r²SCAN predicts that Ba1 Cs3 F9 Mg2 (P3̄m1) has a m_h (∥ ab) of 5.7 m_0 and a c-axis hole effective mass of 3.4 m_0. r²SCAN gives Ca4SiP4 (P42/nmc) a m_h (∥ ab) of 0.99 m_0 and a c-axis hole effective mass of 4.1 m_0. r²SCAN gives Co1 K1 S3 Zr1 (Cmcm) a c-axis hole effective mass of 0.27 m_0 and a hole eff. mass (a direction) of 0.99 m_0. r²SCAN predicts that C2 O2 Rb1 (C2/m) has a m_h* (∥ b) of 1.9 m_0, a hole effective mass at 27° from [101̄] of 13 m_0 and a hole effective mass at 17° from [101] of 27 m_0. r²SCAN gives potassium octafluorotantalate (P6₃mc) a c-axis hole effective mass of 1.6 m_0. r²SCAN predicts that O6 Pu1 Rh1 Zn1 (P3̄1c) has a m_h (∥ ab) of 2.1 m_0 and a c-axis hole effective mass of 16 m_0. r²SCAN+rVV10 gives Cu1 F6 In1 (C2/m) a m_h* (∥ b) of 4.8 m_0 and a hole effective mass m_h* at 9° from [100] of 23 m_0. r²SCAN+rVV10 predicts that C₁₇H₁₆N₂S (P1̄) has a hole effective mass at 14° from [011̄] of 1.9 m_0 and a hole effective mass at 13° from [011] of 14 m_0. r²SCAN+rVV10 gives F1 Hg2 Rb1 (Cmcm) a hole eff. mass (a direction) of 0.92 m_0, a m_h* (∥ b) of 1.1 m_0 and a c-axis hole effective mass of 2.9 m_0. r²SCAN+rVV10 gives Rb2Er2HfTe6 (C2/m) a m_h* (∥ b) of 0.29 m_0, a hole eff. mass (a direction) of 0.31 m_0 and a hole effective mass perpendicular to the ab plane of 8.0 m_0. r²SCAN gives Cu1 F6 H1 Pb1 (P1̄) a hole effective mass at 19° from [11̄1̄] of 1.7 m_0, a hole effective mass at 20° from [111] of 2.6 m_0 and an effective mass of holes at 23° to the b-axis of 11 m_0. r²SCAN+rVV10 gives Am1 Cl6 Cs2 (I4/mmm) a m_h (∥ ab) of 1.8 m_0 and a c-axis hole effective mass of 3.6 m_0. r²SCAN+U+rVV10 gives CoSeO3·H2O (P21/c) a hole eff. mass (a direction) of 2.0 m_0, a m_h* (∥ b) of 4.2 m_0 and a hole effective mass perpendicular to the ab plane of 46 m_0. r²SCAN gives Na2 Pd3 S4 (Fddd) a hole eff. mass (a direction) of 1.6 m_0, a m_h* (∥ b) of 1.6 m_0 and a c-axis hole effective mass of 7.5 m_0. r²SCAN predicts that As2 O8 Rb3 Sc1 (P3̄m1) has a m_h (∥ ab) of 6.8 m_0 and a c-axis hole effective mass of 3.1 m_0. r²SCAN gives calcite-type AlBO3 (R-3c) a m_h (∥ ab) of 1.7 m_0 and a c-axis hole effective mass of 2.4 m_0. r²SCAN+rVV10 gives As1 Fr1 Li2 (Pmmn) a hole eff. mass (a direction) of 0.28 m_0 and a m_h* (∥ b) of 0.83 m_0. r²SCAN+rVV10 predicts that Cl7 Cs2 K1 Pb2 (I4/mmm) has a m_h (∥ ab) of 0.28 m_0. r²SCAN+rVV10 predicts that VOF3 (Pc) has a m_h* (15° from a*) of 7.0 m_0 and a hole effective mass m_h* at 15° from [001] of 14 m_0. r²SCAN+rVV10 predicts that Cl1 I1 Tl1 (I4/mmm) has a m_h (∥ ab) of 1.2 m_0. r²SCAN predicts that Mn2 Nb1 P12 (C2/c) has a m_h* (∥ b) of 1.9 m_0, a hole effective mass m_h* at 26° from [100] of 4.8 m_0 and a m* of holes at 26° from the normal to (001) of 21 m_0. r²SCAN+U+rVV10 gives Fe2 Ge1 I8 (C2/m) a m_h* (∥ b) of 3.9 m_0, a m* of holes at 31° from the normal to (001) of 4.5 m_0 and a hole effective mass at 7° from [101̄] of 6.0 m_0. r²SCAN gives Ca2PbTeO6 (R3) a m_h (∥ ab) of 5.4 m_0 and a c-axis hole effective mass of 2.0 m_0. r²SCAN gives ordered Mg₁.₅Zn₁.₅As₂ (Cm) a m_h* (∥ b) of 0.23 m_0, a m* of holes at 12° from the normal to (001) of 0.65 m_0 and a hole effective mass m_h* at 12° from [100] of 2.6 m_0. r²SCAN gives Cu2 Li2 S4 Zr1 (C2/m) a m_h* (∥ b) of 0.39 m_0, a hole effective mass m_h* at 8° from [100] of 2.0 m_0 and a m* of holes at 8° from the normal to (001) of 12 m_0. r²SCAN+rVV10 gives antimony(III) chloride (Pnma) a c-axis hole effective mass of 2.3 m_0, a hole eff. mass (a direction) of 2.6 m_0 and a m_h* (∥ b) of 2.7 m_0. r²SCAN predicts that K2BaCd2H8 (R-3m) has a m_h (∥ ab) of 1.6 m_0 and a c-axis hole effective mass of 3.2 m_0. r²SCAN gives lithium calcium germanate (I4̄2m) a m_h (∥ ab) of 2.8 m_0 and a c-axis hole effective mass of 2.9 m_0. r²SCAN+U+rVV10 predicts that Cl4 Mn1 Pb1 (I4₁/amd) has a m_h (∥ ab) of 1.4 m_0 and a c-axis hole effective mass of 34 m_0. r²SCAN predicts that cesium lanthanum double tungstate (C2/c) has a hole effective mass m_h* at 13° from [001] of 2.0 m_0, a m_h* (13° from a*) of 3.8 m_0 and a m_h* (∥ b) of 11 m_0. r²SCAN predicts that Li2 S4 Sb1 Tb1 (P2/m) has a hole effective mass m_h* at 14° from [001] of 0.18 m_0, a m_h* (14° from a*) of 0.68 m_0 and a m_h* (∥ b) of 1.0 m_0. r²SCAN+rVV10 gives Po2 Rb3 S2 Ta1 (Fmm2) a m_h* (∥ b) of 0.51 m_0 and a c-axis hole effective mass of 0.75 m_0.